Computed values

At the HSE06+D3(BJ) level, C₈H₄Cl₂N₂ in C2/c (at 8 GPa) shows a calculated band gap of 2.63 eV.
According to sX-LDA, Ba₂CdBi₂ in Cmc2₁ has a calculated band gap of 0.19 eV.
At the r2SCAN meta-GGA level, Sc₂InO in R-3m (at 3 GPa) shows a calculated band gap of 0.00 eV.
At the DFT-LDA level, CsAgC₂ in P4₂/mmc shows a calculated band gap of 2.11 eV.
At the GGA-PBEsol level, Sn2GeSi5 in Imm2 shows a calculated band gap of 0.00 eV.
At the TASK level, WC-type NbN (+4.5% shear strain between [0001] and [11-20]) shows a calculated band gap of 0.00 eV. As measured, unstrained NbN (δ, cubic, Fm-3m) has a band gap of 0 eV (a metal, no gap).
According to vdW-DF-cx, Cs₄Au₂AsP in Amm2 has a calculated band gap of 0.86 eV.
At the PBE0 level, Sn₃PtS₆Se₂ in P3m1 shows a calculated band gap of 1.73 eV.
At the HSE06+D3(BJ) level, C18H10Se4 in P-1 (on the lattice of C18H10Te4) shows a calculated band gap of 0.93 eV.
According to GW (G0W0 from PBE), LiBiO₃ in R3c has a calculated band gap of 1.57 eV. In the lab, LiBiO3 (Pccn) shows an optical gap of 1.63 eV (diffuse reflectance).
At the GGA-PBEsol level, Co₂CuAl₄ in I4/mmm shows a calculated band gap of 0.00 eV.
According to HSE06 hybrid DFT, InAl4BN6 in Cm has a calculated band gap of 3.73 eV.
At the GGA-PBEsol level, HfIrSb in P-42m shows a calculated band gap of 0.00 eV.
According to HSEsol, Au3NbTe4 in P-42m has a calculated band gap of 0.00 eV.
At the r2SCAN meta-GGA level, CoSn₂ in I4/mcm (+0.8% biaxial strain in the (100) plane) shows a calculated band gap of 0.00 eV.
According to HSE06 hybrid DFT, beta-FeSi₂ has a calculated band gap of 1.60 eV. Experiment gives it a band gap of 0.85 eV (orthorhombic β, 298 K, direct).
At the MS-PBEl level, BePb₄S₃Se₂ in I4/mmm shows a calculated band gap of 1.11 eV.
At the r2SCAN meta-GGA level, Ca₃TaO₆ in C2/m (+3% biaxial strain in the (100) plane) shows a calculated band gap of 0.00 eV.
At the rev-vdW-DF2 level, SiC2O4 in C2/c shows a calculated band gap of 1.66 eV.
According to r2SCAN meta-GGA, MoRu₂Co in Pmm2 has a calculated band gap of 0.00 eV.
According to GGA-PBEsol, Cs₂CdZnF₆ in I4/mmm has a calculated band gap of 3.31 eV.
According to HSE06 hybrid DFT, Sr₂Ag₂CoO₂Se₂ in I4/mmm has a calculated band gap of 0.00 eV.
At the HSE06 hybrid DFT level, Fe₅Ni₄Si₃ in Imm2 shows a calculated band gap of 0.00 eV.
At the GGA-PBEsol level, RhSn₄ in P3₁21 (+1% biaxial strain in the (11-20) plane) shows a calculated band gap of 0.00 eV.